Computed values

We ran rev-vdW-DF2 on CH3C(CH3)NC adsorbed on Ni/Si-terminated NiSi(111) and found that its shortest bond from adsorbate C to surface Si is 1.87 Å, its shortest bond from adsorbate C to surface Ni is 2.10 Å, its shortest bond from adsorbate N to surface Si is 1.89 Å, its longest C-N bond length within the adsorbate is 1.45 Å and its C-C bond length within the adsorbate is 1.49 Å.
When CH3 on Ni-terminated delta-Ni2Si(100) (axes b < a < c) is calculated with rev-vdW-DF2, the shortest bond from adsorbate C to surface Si is 1.97 Å, the shortest bond from adsorbate C to surface Ni is 2.20 Å, the shortest bond from adsorbate H to surface Ni is 1.79 Å and the longest C-H bond length within the adsorbate is 1.15 Å.
When CH3C(CH)NCCH3 surface species on a CoSi2(111) slab with silicon termination is calculated with rev-vdW-DF2, the shortest bond from adsorbate C to surface Si is 1.93 Å, the shortest bond from adsorbate C to surface Co is 2.05 Å, the shortest bond from adsorbate N to surface Si is 1.84 Å, the longest C-C bond length within the adsorbate is 1.51 Å and the longest C-N bond length within the adsorbate is 1.47 Å.
When CH3CHCH2 on the Si-terminated (021) facet of TiSi2 in the C49 structure (axis convention a < c < b) is calculated with rev-vdW-DF2, the shortest bond from adsorbate C to surface Si is 1.96 Å, the longest C-H bond length within the adsorbate is 1.12 Å and the longest C-C bond length within the adsorbate is 1.56 Å.